Computed values

At the ωB97X-D3(BJ) level, the reactant complex of the gas-phase ligand exchange Si(CH3)3(OCH3) + Al(CH3)3 → Si(CH3)4 + Al(CH3O)(CH3)2 (singlet) shows a Al-O distance (bond that the reaction forms) of 2.01 Å and a Al-O Mayer bond order (bond that the reaction forms) of 0.39.

At the B3LYP-D4/C-PCM level, INT2 for Al–O bond cleavage in AlCl2(H2O)-OAl(OH)2(H2O) (Al2O3 cluster model) by aqueous HF2⁻ (3 further explicit waters, etchant at 1 mol/L, a path on which the metal first binds the new group; at this point: with the bond whole and a new group other than water on the metal) shows a Al-O distance (bond to the leaving group) of 1.952 Å.